Computed values

We ran optB88-vdW//rev-vdW-DF2 on SiH3N(CH3)2 surface species on a NbSi2(10-12) slab with silicon termination (remark: the same calculation in rev-vdW-DF2 missed its lab check on binding energies; some starts fell apart, so it may be short-lived) and found that its G_ads (harmonic), 10 Pa, 200 °C is -0.07 eV, its G_ads (harmonic), 10 Pa, 300 °C is 0.23 eV and its G_ads (harmonic), 10 Pa, 400 °C is 0.53 eV.

When the etch reaction ZnO(s) + 2 HCl(g) + 2 CO(g) → ZnCl2(CO)2(g) + H2O(g) of bulk crystalline ZnO (P63mc) is calculated with RPBE//r2SCAN+rVV10 (remark: only r2SCAN+rVV10 has a lab check's verdict), the overall reaction energy per atom removed is -0.87 eV.

When ZrSi in the amorphous state (rapidly cooled from the melt, vibrations excluded) is calculated with r2SCAN + Kubo-Greenwood on PBEsol geometries (remark: this method missed its lab check on glasses; a learned potential made the glass), the residual resistivity ρ0 is 203 uOhm cm.

When HfSi2 (Cmcm, #63) (ideal stoichiometry) is calculated with RPBE + transition-state theory with r2SCAN vibrations (remark: the same calculation in r2SCAN missed its lab check on diffusion in compounds; a lower path may exist), the activation energy for net-transport (non-tracer) diffusion of whole formula units along the a axis at 300 °C is 3.63 eV, the log10 Da of whole formula units (Da in cm²/s, net transport along a, not tracer) at 100 °C is -49.3, the log10 Da of whole formula units (Da in cm²/s, net transport along a, not tracer) at 300 °C is -32.2 and the log10 Da of whole formula units (Da in cm²/s, net transport along a, not tracer) at 400 °C is -27.5.

We ran DFT-r2SCAN on Pb-doped Ge (Fd-3m, 6.8×10²⁰ cm⁻³, 1.56 at.% substitutional Pb) (regularly spaced neutral dopants, constrained to the pristine r2SCAN cell, no SO coupling, CBM assigned to the L point) (remark: not checked against measurements) and found that its ΔE of the lowest split CBM level (doped minus undoped) is -0.001 eV, its spectral weight of the lowest level of the split conduction band edge is 74 %, its energy of the second-lowest split conduction-band-edge level in the doped crystal relative to the undoped edge is 0.054 eV and its Bloch spectral weight of the next-to-lowest level of the split CB edge is 19 %.

When the reaction MoO2Cl2 → MoO2Cl* + Cl* at a full inhibitor layer of trimethoxy(phenyl)silane (bound by SiPh(OMe)3 → SiC9H13O3* + ½ H2; 1.3 per nm²), less one molecule per cell, on bare Mo(110) (1.54 nm² cell, gas at 10 Pa) is calculated with transition-state theory on rev-vdW-DF2//r2SCAN+rVV10 (remark: not checked against measurements; an upper limit; with estimated vibrations), the log10 of the net turnover frequency in s⁻¹ at 250 °C, neglecting competing reactions is 4.2, the log10 of the net turnover frequency in s⁻¹ at 400 °C, neglecting competing reactions is 4.2 and the log10 of the net turnover frequency in s⁻¹ at 550 °C, neglecting competing reactions is 4.1.

When RhF4 adsorbed on Rh(111) is calculated with detailed balance with unit sticking on r2SCAN+rVV10//rev-vdW-DF2 (remark: the same calculation in rev-vdW-DF2 missed its lab check on binding energies; the slab's lower magnetic state isn't used), the log10 k_des(200 °C) in s⁻¹ is -30.4, the log10 k_des(300 °C) in s⁻¹ is -22.1 and the log10 k_des(400 °C) in s⁻¹ is -16.3.

We ran binary-encounter-Bethe (BEB) theory on Hartree-Fock orbitals with an ωB97M-V threshold on gaseous Si(OH)3 (name: trihydroxosilicon) (remark: not checked against measurements) and found that its peak electron-impact total ionization cross section (TICS) is 7.79 Å² and its electron ionization (EI) cross-section peak energy is 90 eV.

We ran optB86b-vdW on r2SCAN geometries on vacancy-mediated migration of aluminum in Nb4N3 (I4/mmm, #139) (occupying the Nb lattice site, associated with a missing Nb atom) (remark: the same calculation in r2SCAN missed its lab check) and found that its diffusion activation energy at constant vacancy concentration is 3.18 eV.

When thermal ALD of Al3Ti on Al-terminated Al3Ti(110) from TiF4, then AlI3, then H2 (doses: 10 Pa for 2 s then 100 Pa for 10 s then 100 Pa for 10 s, with 5 s purges) is calculated with a mean-field microkinetic model on r2SCAN+rVV10//rev-vdW-DF2 (worse than guessing on published processes) (remark: this model missed its lab check; etching; that may be false, as this functional puts deposition too far uphill; the amount may depend on the film's assumed reach; the outcome rests on a by-product's vapour pressure, which is very unsure), the net areal density of Al atoms added per cycle at 400 °C is -0.69 atoms/nm² and the net areal density of Ti atoms added per cycle at 400 °C is -0.23 atoms/nm².

We ran r2SCAN+rVV10 on Ta_6/MgO(100) (clean surface) (most favorable stacked or standing-up configuration) and found that its minimum Ta–Ta distance within the cluster is 2.29 angstrom, its distance to the nearest surface O atom is 2.11 angstrom, its overall charge state of the cluster from Bader charge analysis is -0.09 e, its total Hirshfeld spin moment of the cluster is 1.6 μ_B and its metal–support adhesion energy of the whole cluster, with the free cluster held in its adsorbed shape (positive if bound) is 5.41 eV.

When the gas-phase reaction SnH3(OEt) → SnH2(OEt) + H is calculated with a collision-limit estimate on PBE0-D3(BJ) (remark: not checked against measurements), the log10 of the upper limit to the high-pressure-limit rate constant (s⁻¹) at 200 °C is -15.8, the log10 of the upper limit to the high-pressure-limit rate constant (s⁻¹) at 300 °C is -10.0 and the log10 of the upper limit to the high-pressure-limit rate constant (s⁻¹) at 400 °C is -6.0.

When the reaction SiCl* → Cl* + Si* on Co/Si-terminated CoSi(100) is calculated with rev-vdW-DF2 (remark: not checked against measurements), the ΔE of reaction with adsorbates at infinite separation is 0.03 eV.

We ran binary-encounter-Bethe (BEB) theory on Hartree-Fock orbitals with an ωB97M-V threshold on gaseous Mg(NH2)(OtBu) (name: amido(tert-butoxo)magnesium) (remark: not checked against measurements) and found that its kiz (Maxwellian, Te = 2 eV) is 4.2e-16 m³/s, its kiz (Maxwellian, Te = 3 eV) is 3.3e-15 m³/s, its kiz (Maxwellian, Te = 5 eV) is 2.2e-14 m³/s and its kiz (Maxwellian, Te = 10 eV) is 1.2e-13 m³/s.

We ran binary-encounter-Bethe (BEB) theory on Hartree-Fock orbitals with an ωB97M-V threshold on gaseous BBr (name: boron monobromide) (remark: not checked against measurements) and found that its kiz (Maxwellian, Te = 2 eV) is 2e-16 m³/s, its kiz (Maxwellian, Te = 3 eV) is 1.6e-15 m³/s, its kiz (Maxwellian, Te = 5 eV) is 9.8e-15 m³/s and its kiz (Maxwellian, Te = 10 eV) is 4.7e-14 m³/s.

When the reaction Mo(C6H6)* → Mo(cyclo[CCHCHCHCHCH])* + H* on Si-terminated tetragonal MoSi2(112) precovered with 9.7 Si per nm² (1.24 nm² cell) is calculated with r2SCAN+rVV10//rev-vdW-DF2 (remark: the same calculation in rev-vdW-DF2 missed its lab check on clean surfaces' barriers; the layer has a lower arrangement that the search missed; the barrier may be far too high, as the path may not begin at the reactant's lowest pose; the surface itself rearranges; counts from the reactant's rearranged layer; the top may be too high, as its layer is in a higher form than the reactant's; the barrier may be too low, as DFT didn't follow the whole path; it binds differently on the clean surface), the ΔEa,app (covered − clean), with gas-phase reference states is 0.55 eV.

We ran LAK ΔSCF on r2SCAN geometries on an O atom (neighbours Zn at 1.89 Å (which has 3 O), In at 2.18 Å (5 O), In at 2.27 Å (5 O), In at 2.27 Å (5 O); 2.61 Å from the defect) at an O vacancy (charge +2; the missing O was bonded to 2 In and 2 Zn; nearest metals Zn at 2.3 Å, In at 2.6 Å, Zn at 2.8 Å, In at 2.8 Å and Ga at 3.1 Å) in non-crystalline In–Ga–Zn oxide with [In]:[Ga]:[Zn] = 5:1:3 (remark: not checked against measurements; a learned potential made the glass; includes a lasting rearrangement of the glass; without the cell's charged background, about 0.2 eV higher per unit of positive charge) and found that its XPS chemical shift ΔEb of the O 1s level relative to its mean in the defect-free film is 1.07 eV.

When atomic O on the Al-terminated Al3Ta(110) surface (1.4 O atoms/nm², most stable site) is calculated with rev-vdW-DF2, the vertical position of O above the clean surface's outermost atoms is 0.64 angstrom, the distance from the oxygen atom to its nearest aluminum neighbor is 1.79 angstrom and the Bader charge on O is -1.58 e.

When the gas-phase reaction e + (COF)2 → OCFCO + F⁺ + 2e (parent molecule: oxalyl fluoride) is calculated with ωB97M-V//ωB97X-D3(BJ), the 0 K thermochemical limit for the reaction is 22.40 eV.

When interstitial O at the asymmetric 77° grain boundary (9 -5 -4 -3)/(-3 8 -5 -7) in hcp Ru (site ranked 110 of 116 from the most stable by a learned potential, 1.09 solute atoms per nm²) is calculated with DFT-r2SCAN, the closest O-Ru approach is 1.89 angstrom, the QTAIM (Bader) atomic charge of the O solute is -0.97 e and the oxygen solute atomic volume from Voronoi tessellation is 9.9 Å^3.

When the gas-phase dissociative electron attachment e⁻ + CuCl(CNMe) → CuCl + CNMe⁻ (as loosely held pieces) (CNMe: methyl isocyanide) is calculated with B2GP-PLYP-D3(BJ)//ωB97X-D3(BJ) (remark: not checked against measurements), the 0 K thermochemical limit for the reaction is 2.60 eV.

When a-Al2O3/a-InGaZn4O7 interface with a nearby oxygen vacancy (3-coordinated site (all Al) in amorphous Al2O3, 4.1 Å away from interface 1) is calculated with DFT-HSE06 (remark: one site in one model; one charge is only metastable; not converged with the cell's size; this method missed its lab check; includes rebonding), the Franck–Condon (vertical) transition level from charge 0 to +1, above Ev of a-InGaZn4O7 is 1.25 eV, the lattice relaxation energy following the vertical 0 → +1 transition is 1.65 eV and the ΔQ (+1/0) is 4.0 amu^½ Å.

When an O atom (bonded to 2 In and 2 Ga; 3.77 Å from the defect) at interstitial H (charge +1; as a hydroxyl; nearest metals Ga at 2.5 Å, Ga at 2.6 Å, Ga at 2.6 Å, In at 2.8 Å and In at 2.9 Å) in amorphous indium-gallium oxide (2:1 In:Ga) is calculated with DFT-r2SCAN (remark: such values missed their lab check; a learned potential made the glass), the ¹⁷O quadrupole coupling C_Q (eQV_zz/h) is -1.84 MHz and the asymmetry parameter η of the electric field gradient tensor is 0.21.

We ran r2SCAN+rVV10 on layered hexagonal Al0.83Sc0.17N kept flat, O substituting on 6.25% of the anion sites, with vacancies on 2.08% of the cation sites compensating (fully relaxed Al39Sc8N45O3 supercell, one special quasi-random structure) and found that its average QTAIM atomic charge of Al is 2.52 e, its average QTAIM atomic charge of Sc is 1.89 e, its average QTAIM atomic charge of N is -2.41 e and its average QTAIM atomic charge of O is -1.71 e.

We ran rev-vdW-DF2//r2SCAN+rVV10 on a neutral In atom on Si's site in clean Si(001)-2x1 (2.36 nm² slab cell) (remark: r2SCAN+rVV10 missed its lab check; includes a rearrangement of the surface; may include the trapping of the dopant's carrier) and found that its fourth-layer segregation energy under a dimer row, referenced to the ninth layer, negative if favourable is -0.69 eV.

We ran HSE06 + one-dimensional multiphonon theory on an Ir_i center in β-Si3N4 (P6_3/m, #176) (total magnetic moment 0 μB for q = +3 and 1 μB for q = +2) (remark: the carrier changes its orbital on the way; the repulsion is overstated; such values missed their lab check badly, and real capture can be far faster) and found that its hole capture cross-section σp at 300 K via direct multiphonon emission, defect charge q = +2 before capture is 6.8e-24 cm², its hole capture cross-section σp at 450 K via direct multiphonon emission, defect charge q = +2 before capture is 9.7e-23 cm², its hole capture coefficient Cp at 300 K by direct multiphonon capture, initial charge state +2 is 7.9e-17 cm³/s and its thermal activation energy of σp near 300 K, hole capture by the defect in charge state +2 is 0.18 eV.

We ran ωB97X-D3(BJ) on gaseous Hf(NH2)3(NMe2) (name: triamido(dimethylamido)hafnium) and found that its net atomic charge of hafnium in the Hirshfeld scheme is 0.75 e, its net Hirshfeld charge per NH₂ group is -0.19 e and its Hirshfeld group charge q(NMe₂) is -0.15 e.

We ran transition-state theory on optB88-vdW//r2SCAN+rVV10 on ethanethiol adsorbed on amorphous HfO2 surface with an OH density of 6.7 nm⁻² (lateral cell area 1.19 nm², under 10 Pa of gas) (remark: not checked against measurements; one patch of a glass that a learned potential made) and found that its log10 of the equilibrium site occupancy (fraction of sites) by the intact molecule at 250 °C, neglecting reactions is -4.0.

We ran HSE06-D3//r2SCAN+rVV10 on adsorption system of WCl5 on hydroxylated Al2O3(0001) (α phase), 15.3 bridging OH nm^-2 (coverage 0.73 per nm², reacted: WOHCl5 (with OH from the surface, unbound)) (remark: not checked against measurements; other products may be lower) and found that its energy of reactive adsorption from the gas phase, negative for exothermic adsorption is -1.78 eV.

We ran r2SCAN+rVV10 on MoCl5 adsorbed on a full inhibitor layer of acetylacetone (enol) (bound by Hacac + OH* → C5H7O2* + H2O; 3.1 per nm²), less one molecule per cell, on amorphous Ta2O5 surface with an OH density of 4.7 nm⁻² (lateral cell area: 1.27 nm²) (remark: one patch of a glass that a learned potential made; the slab has a lower form) and found that its nearest-neighbor distance from the molecule's Cl to surface H is 2.46 angstrom, its nearest-neighbor distance from the molecule's Mo to surface O is 2.14 angstrom, its elevation of the precursor's Mo above the highest non-hydrogen atom of the undisturbed layer is -1.8 angstrom and its net charge of the adsorbed molecule by Bader charge analysis is -0.18 e.

We ran DFT-HSE06 on a S_C center in B4C (Cm, #8) (Wyckoff 2a site, 6-fold coordinated by B, mean neighbour distance 1.74 Å) and found that its distance between S and its nearest neighbor B in the -2 charge state is 1.78 angstrom and its S off-site displacement, q = -2 is 0.86 angstrom.

When an O atom (bonded to 3 Ga; 3.01 Å from the defect) at interstitial H (charge +1; as a hydroxyl; nearest metals Ga at 2.4 Å, Ga at 2.4 Å, In at 2.9 Å, In at 3.1 Å and Ga at 3.1 Å) in non-crystalline In–Ga–Zn oxide with [In]:[Ga]:[Zn] = 2:2:1 is calculated with DFT-r2SCAN (remark: such values missed their lab check; a learned potential made the glass), the ¹⁷O quadrupole coupling C_Q (eQV_zz/h) is 4.31 MHz and the asymmetry parameter η of the electric field gradient tensor is 0.42.